DFT results

r²SCAN on HSE06 geometries predicts that a Mg–W defect pair (Mg_Hf–W_Hf) in monoclinic hafnium(IV) oxide [P21/c, No. 14] (charge -2, spin 1, about C1 symmetry, nucleus: Hf with 7 O at 2.04 to 2.24 Å, 3.42 Å from the atom with the most spin) (remark: hardly checked against measurements for such a metal; the isotropic part lacks core polarization) has an isotropic ¹⁷⁷Hf hyperfine coupling a of 5.19 MHz and an axial ¹⁷⁷Hf hyperfine coupling b (A∥ = a + 2b) of 0.15 MHz.